Within r²SCAN ΔSCF on r²SCAN+rVV10 geometries, a surface O atom (bonded to 3 Hf, and to C of the adsorbate; 1.0 Å below the adsorbate-free surface's top heavy atom) beside intact adsorbed COS on hydroxylated monoclinic HfO2(-111) surface (2.3 terminal OH/nm², 2.3 bridging OH/nm²) (adsorption density 0.76 nm⁻²) (remark: its lab check passed, but had no case like this; at best metastable, as a reacted form is lower) is found to have an O 1s BE (vs. E_vac of the adsorbate-free surface, one-point calibration to experiment) of 537.42 eV, an O 1s core-level shift with respect to the substrate line of 2.21 eV, an initial-state contribution to the substrate-referenced oxygen 1s binding-energy shift of 1.69 eV and a final-state contribution to the O 1s core-level shift relative to the substrate peak of 0.52 eV.
Within r2SCAN, oxygen interstitial near the heterointerface of an amorphous Al2O3 film on amorphous In3GaZn2O8 (3.4 Å deep in amorphous In3GaZn2O8 measured from interface 2, 0 state with 1 In, 1 O and 1 Zn neighbours, -2 state with 1 In and 2 Zn neighbours) (remark: one site in one model; a metastable level in HSE06; the glass itself may hold the carrier; the same calculation in HSE06 missed its lab check) is found to have an ε(0/-1) − E_VBM, a-In3GaZn2O8 of 0.93 eV.
Within DD-r²SCAN, Cd substituting for Ti (Cd(Ti)) in tetragonal SrTiO3 (μ_tot(q = +1) = 1 μB, μ_tot(q = 0) = 0 μB, q = 0 in a metastable atomic configuration) (remark: depends on the cell's size; may include a distortion of the host itself) is found to have a mass-weighted structural difference ΔQ = (Σ mi ΔR_i²)^½ between charge states +1 and 0 of 3.31 amu^½ Å and a maximum ionic displacement between the +1 and 0 charge states of 0.39 Å.
An ordered monolayer of the alcohol C8H18O (R-OH → RO* + H*, R = octyl, H* on a surface anion) on bare AlN(10-10) (2.59 molecules per nm², 2 per cell) was studied in rev-vdW-DF2, where its total number of gauche linkages in the tails equals 0 per cell, its number of adsorbate–surface bonds averaged over the molecules equals 1 per molecule and its mean O_ads–Al_surf bond length equals 1.75 Å.
a missing oxygen atom near the interface of o-Hf0.5Zr0.5O2(100) on a-Al2O3 (0.1 Å into the orthorhombic Hf0.5Zr0.5O2 from interface 2, total charge +1, reaction: H in the O vacancy → the vacancy + H on a nearby anion) was studied in HISS (remark: one path at one site in one model; the reactants have a lower arrangement; the products have a lower arrangement; not checked against measurements), where its reaction energy ΔEr (EFS − EIS) equals 2.63 eV.
Within optB88-vdW//rev-vdW-DF2, SiH3 on NiSi(111) with mixed Ni/Si termination and a dmap precoverage of 1.9 per nm² (1.54 nm² cell, dmap: 1-dimethylamino-2-propoxide) (remark: the same calculation in rev-vdW-DF2 missed its lab check on clean surfaces; the layer has a lower arrangement that the search missed) is found to have an E_form using SiH4 gas and H2 gas as references of -0.91 eV.
The W-H pair (W on Mo's site and interstitial H) in Mo [Im-3m] (108-site supercell, 2.88 Å apart, sharing 2 host neighbours, H beside 4 Mo) was studied in r2SCAN (remark: not checked against measurements), where its binding energy (positive for attraction) equals -0.015 eV.
Within r²SCAN with semicore states, an O atom (bonded to 2 In and 1 Zn at 1.89 to 2.13 Å) in amorphous indium gallium zinc oxide with an atomic ratio of In:Ga:Zn = 3:1:1 (pristine, quenched model 6) (remark: such values missed their lab check; a learned potential made the glass) is found to have an oxygen-17 quadrupolar coupling C_Q of 4.83 MHz.
gaseous AlMe(NH2) (name: amido(methyl)aluminium) was studied in binary-encounter-Bethe (BEB) theory on G0W0 levels//ωB97X-D3(BJ) (remark: not checked against measurements), where its k_ion (Maxwellian electrons, kBT = 2 eV) equals 6.4e-16 m³/s, its k_ion (Maxwellian electrons, kBT = 3 eV) equals 3.7e-15 m³/s, its k_ion (Maxwellian electrons, kBT = 5 eV) equals 1.9e-14 m³/s and its k_ion (Maxwellian electrons, kBT = 10 eV) equals 8.1e-14 m³/s.
An In atom (bonded to 6 O; 3.89 Å from the defect) at an O vacancy (charge 0; the missing O was bonded to 2 In and 2 Zn; nearest metals In at 1.7 Å, Zn at 2.1 Å, Zn at 2.4 Å, In at 2.6 Å and Zn at 3.2 Å) in a-InZnO (In:Zn = 1:2) was studied in r2SCAN (remark: not checked against measurements; a learned potential made the glass; it may ionize in a larger cell; with the core hole its sign may differ), where its initial-state contribution to the In 1s binding energy shift from the average over In atoms in the defect-free film equals 0.07 eV and its initial-state contribution to the In 1s binding energy shift, referenced to the same atom with no defect present equals 0.09 eV.
Within ωB97M-V//ωB97X-D3(BJ), the ligand swap between SiH2(CH3)(N(CH3)2) and BH3 in the gas phase, forming SiH3N(CH3)2 + BH2CH3 is found to have an Eckart tunneling coefficient of the highest-lying transition state at 100 °C of 1, an Eckart tunneling coefficient of the highest-lying transition state at 200 °C of 1, an Eckart tunneling coefficient of the highest-lying transition state at 300 °C of 1 and an Eckart tunneling coefficient of the highest-lying transition state at 400 °C of 1.
Within r2SCAN, H-doped Zn2SnO4 (P4122), 3.12% H_O, 1.5×10²¹ cm⁻³ (ordered neutral dopant array, site next to 3 zinc and 1 tin atoms, undoped r2SCAN cell, site symmetry 1, no spin-orbit coupling) (remark: the same calculation in HSE06 missed its lab check) is found to have a calculated shift in band-gap energy when the undoped host is given as many electrons, balanced by a uniform positive background charge of -0.021 eV, an optical band gap widening (undoped host, same electron concentration, jellium background) of 1.362 eV, an electron optical effective mass (undoped host, same electron concentration, jellium background) of 0.469 m0 and a bare plasma energy of the jellium-doped host at the same electron density of 2.13 eV.
Within HSE06 ΔSCF on r²SCAN+rVV10 geometries, an N atom (bonded to 2 C and Zr, and to Si of the surface; one of 2 alike) of intact adsorbed ZrCp(NMe2)3 on dried amorphous SiO2, with strained, exposed Si and 1.4 free OH per nm² (coverage 0.69 per nm²) (remark: not checked against measurements; one small patch, and a learned potential made the glass; the surface is metastable, as it has a lower form; partly dissociated, with a bond stretched by over 18%; at best metastable, as a reacted form is lower) is found to have a ΔEB(N 1s) referenced to the mean of 3 N atoms bonded to 2 C and Zr in gas-phase CpZr(NMe2)3 of 2.30 eV.
Within r²SCAN+rVV10//rev-vdW-DF2, CH3N(CH2)CH3(ads) on Ni2Al3(10-11) with Al termination (remark: the same calculation in rev-vdW-DF2 missed its lab check) is found to have an E_f [CH4(g)/NH3(g)/H2(g) reference] of 1.61 eV.
Within HSE06, a Pt substitutional (Pt(Ge)) in diamond-cubic Ge (ground-state configuration in each charge state) (remark: the spin is unsure) is found to have a lowest principal value of the elastic dipole tensor for q = -1, EF = E_VBM (positive = expansive) of -6.5 eV, an intermediate principal value of the force dipole tensor (elastic dipole, positive for dilation of the crystal) in the -1 charge state, EF at the valence band top of -1.4 eV and a largest elastic dipole eigenvalue at charge -1, Fermi energy at the valence-band maximum (positive if the lattice expands) of 7.2 eV.
An O atom (bonded to 3 In and 1 Ga; 3.51 Å from the defect) at interstitial H (charge +1; as a hydroxyl; nearest metals In at 2.5 Å, In at 2.5 Å, In at 2.6 Å, In at 2.9 Å and Ga at 3.0 Å) in a-InGaO (In:Ga = 2:1) was studied in r2SCAN (remark: such values missed their lab check; a learned potential made the glass), where its oxygen-17 quadrupolar coupling C_Q equals 3.49 MHz and its EFG tensor asymmetry equals 0.61.
Within DD-PBE0 on HSE06 geometries, the Zr–La complex (Zr(Al)–La(Al)) in corundum (Al2O3) (charge -1, spin 1, about C1 symmetry, nucleus: Zr with 6 O at 2.08 to 2.24 Å, part of the defect and with the most spin) (remark: not checked against measurements) is found to have a quadrupolar coupling constant of ⁹¹Zr of -37.3 MHz.
An O atom (bonded to 4 Zn; 3.05 Å from the defect) at an O vacancy holding one H (charge +1; as H on metal; the missing O was bonded to 4 Zn; nearest metals Zn at 1.9 Å, Zn at 1.9 Å, Zn at 2.1 Å, Zn at 2.6 Å and Zn at 3.2 Å) in a-InZnO (In:Zn = 1:5) was studied in HSE06 on r²SCAN geometries (remark: such values missed their lab check; a learned potential made the glass), where its oxygen-17 quadrupolar coupling C_Q equals -2.25 MHz.
One Ar atom in amorphous GeSe (at one cell's bottleneck, in a ring of 7 Ge and 6 Se atoms, centred 2.15 Å from the nearest atom of the undisturbed glass, closest contact Ar to Ge 2.80 Å, at the transition state) was studied in r²SCAN+rVV10 (remark: a learned potential made the glass; bonds of the glass change), where its highest harmonic normal-mode frequency of the gas species with the glass network fixed equals 210 cm^-1 and its 2nd highest harmonic frequency of the guest (host atoms fixed) equals 190 cm^-1.
the transition state of the gas-phase protolysis Ti(N(CH3)2)4 + (CH3)2NNH2 → Ti(CH3N(CH3)NH)(N(CH3)2)3 + HN(CH3)2 (on the singlet surface) was studied in ωB97X-D3(BJ), where its absolute value of the imaginary frequency equals 1168 cm^-1 and its Hirshfeld fragment charge (first reactant) equals -0.12 e.
Within optB88-vdW//rev-vdW-DF2, decomposition of adsorbed Cu(CH3CH(CH3)NC(CH3)NC(CH3)CH3) to Cu* plus CH3CH(CH3)NC(CH3)NC(CH3)CH3* on the θ-CuAl2(101) surface terminated by Al and Cu (remark: this method puts whole depositions too far uphill) is found to have a reaction energy with each species adsorbed separately of -0.20 eV.
S substituting for C (S(C)) in 3C-SiC [F-43m, no. 216] (charge state +1, 1 unpaired electron, free-carrier scattering neglected, defect concentration 1 × 10²⁰ cm⁻³) was studied in r²SCAN + T-matrix and Boltzmann transport (remark: this method missed its lab check on dopants that give free carriers; the defect's scattering is probably a little low; leaves out scattering by the defect's spin or reorientation; may not be converged in the phonon mesh; sensitive to a small gap between the defect's levels), where its lattice thermal conductivity reduction at 300 K equals 40 % and its excess thermal resistivity at 300 K equals 1.3 m K/kW.
F on As's site in Al2SbAs [P-4m2] (an ordered alloy) was studied in r²SCAN+rVV10 with HSE06 band edges (remark: spin-orbit coupling matters here, and is left out), where its (+2/0) level relative to the valence band maximum equals 0.36 eV and its (+2/0) level's depth below the conduction band minimum equals 0.98 eV.
An N atom (bonded to 3 H, and to In of the surface) of intact adsorbed NH3 on clean InP(110) slab (adsorption density 0.68 nm⁻²) was studied in r²SCAN ΔSCF on r²SCAN+rVV10 geometries (remark: not checked against measurements), where its N 1s binding energy shift relative to N bonded to 3 H in gas-phase NH3 equals -0.38 eV, its N 1s binding-energy shift excluding final-state relaxation, relative to N coordinated to 3 H in gaseous NH3 equals 2.47 eV and its screening contribution to the N 1s binding energy shift with respect to N bound to 3 H atoms in gaseous NH3 equals -2.85 eV.